DFT-HSE06 gives the fluorine–germanium complex (F_{O}–Ge_{Al}) in α-alumina (remark: some electrons of F_O–Ge_Al(-4) may be the host's own; some electrons of Ge_Al(-3) may be the host's own) a binding energy (positive if they attract) (Fermi level at the conduction band's bottom) of 2.51 eV.
DFT-HSE06 predicts that the sodium–sodium complex (Na_{Ca}–Na_{Ca}) in cubic calcium fluoride has a binding energy (positive if they attract) (Na_Ca(0) + Na_Ca(+1) → Na_Ca–Na_Ca(+1)) of 0.43 eV, a binding energy (positive if they attract) (Na_Ca(0) + Na_Ca(0) → Na_Ca–Na_Ca(0)) of 0.44 eV, a binding energy (positive if they attract) (Na_Ca(-1) + Na_Ca(0) → Na_Ca–Na_Ca(-1)) of 0.33 eV and a binding energy (positive if they attract) (Na_Ca(-1) + Na_Ca(-1) → Na_Ca–Na_Ca(-2)) of -0.52 eV.
DFT-HSE06 gives the nitrogen–nitrogen complex (N_{O}–N_{O}) in A-lanthanum oxide (remark: the host may rearrange around N_O–N_O(+8); N_O–N_O(+8) may not be converged; the host may rearrange around N_O(+7); N_O(+7) may not be converged; a level of N_O–N_O may be missing) a binding energy (positive if they attract) (Fermi level at the host's own trapped hole's level) of -3.67 eV.
DFT-HSE06 predicts that the indium–silicon complex (In_{Ga}–Si_{As}) in gallium arsenide (remark: In_Ga–Si_As(0) may not be converged) has a binding energy (positive if they attract) (Fermi level at the valence band's top) of 0.03 eV and a binding energy (positive if they attract) (between neutral defects) of 0.03 eV.
DFT-HSE06 gives the tungsten–yttrium complex (W_{Hf}–Y_{Zr}) in monoclinic ordered Hf0.5Zr0.5O2 (Pc) (alloy in an ordered configuration) (remark: some electrons of W_Hf–Y_Zr(-4) may be the host's own; some electrons of W_Hf(-3) may be the host's own) a binding energy (positive if they attract) (W_Hf(-3) + Y_Zr(-1) → W_Hf–Y_Zr(-4)) of -0.31 eV.
DFT-r2SCAN predicts that N on O's site next to Sn on Ga's site in β-Ga2O3 (C2/m) has a binding energy (positive if they attract) (N_O(+1) + Sn_Ga(+1) → N_O–Sn_Ga(+2)) of -0.48 eV, a binding energy (positive if they attract) (N_O(0) + Sn_Ga(+1) → N_O–Sn_Ga(+1)) of -0.02 eV and a binding energy (positive if they attract) (N_O(-1) + Sn_Ga(+1) → N_O–Sn_Ga(0)) of 0.73 eV.
DFT-r2SCAN predicts that the chlorine–vacancy complex (Cl_{S}–V_{Mo}) in molybdenite (molybdenum disulfide) (P63/mmc) (remark: Cl_S–v_Mo(-3) may not be converged; v_Mo(-3) may not be converged) has a binding energy (positive if they attract) (Cl_S(0) + v_Mo(-3) → Cl_S–v_Mo(-3)) of 2.10 eV.
PBE0 gives Sr on Zr's site next to interstitial F in monoclinic ZrO2 (P21/c) (remark: Sr_Zr–F_i can rearrange into a lower defect; F_i can rearrange into a lower defect) a binding energy (positive if they attract) (Sr_Zr(-2) + F_i(-1) → Sr_Zr–F_i(-3)) of 0.35 eV.
DFT-HSE06 gives C on Si's site next to interstitial Na in diamond cubic Si (Fd-3m) (remark: the host may rearrange around C_Si–Na_i(-1)) a binding energy (positive if they attract) (C_Si(0) + Na_i(+1) + 2 e⁻ → C_Si–Na_i(-1)) of 0.11 eV.
DFT-HSE06 predicts that Ca on Ga's site next to a vacancy of Ga in wurtzite GaN (P63mc) (remark: the host may rearrange around Ca_Ga–v_Ga(0); Ca_Ga–v_Ga can rearrange into a lower defect) has a binding energy (positive if they attract) (Ca_Ga(-1) + v_Ga(+1) → Ca_Ga–v_Ga(0)) of 1.85 eV.
DFT-HSE06 gives Cl on S's site next to Cl on S's site in zinc-blende ZnS (F-43m) (remark: the host may rearrange around Cl_S–Cl_S(0)) a binding energy (positive if they attract) (Cl_S(+1) + Cl_S(+1) + 2 e⁻ → Cl_S–Cl_S(0)) of 0.96 eV.
DFT-HSE06 predicts that the silicon–silicon complex (Si_{In}–Si_{In}) in indium phosphide has a binding energy (positive if they attract) (Si_In(+1) + Si_In(+1) → Si_In–Si_In(+2)) of -0.41 eV.
DFT-HSE06 predicts that S on O's site next to a vacancy of O in α-quartz SiO2 (P3221) (remark: S_O–v_O(-2) has rearranged away from the named sites; the host may rearrange around S_O–v_O(-2)) has a binding energy (positive if they attract) (Fermi level at the conduction band's bottom) of 0.71 eV.
DFT-HSE06 gives the carbon–carbon complex (C_{O}–C_{O}) in bixbyite indium oxide (remark: a level of C_O–C_O may be missing) a binding energy (positive if they attract) (C_O(+2) + C_O(+2) → C_O–C_O(+4)) of 3.06 eV and a binding energy (positive if they attract) (C_O(+2) + C_O(+2) + 2 e⁻ → C_O–C_O(+2)) of 5.18 eV.
DFT-HSE06 gives the beryllium–silicon complex (Be_{Al}–Si_{Al}) in aluminum arsenide a binding energy (positive if they attract) (Be_Al(-1) + Si_Al(+1) → Be_Al–Si_Al(0)) of 0.36 eV.
DFT-HSE06 gives the silicon–hydrogen complex (Si_{Ga}–H_{i}) in CuAu-type In0.5Ga0.5As (alloy in an ordered configuration) (remark: Si_Ga–H_i(+2) can rearrange into a lower defect) a binding energy (positive if they attract) (Fermi level at the valence band's top) of -0.20 eV.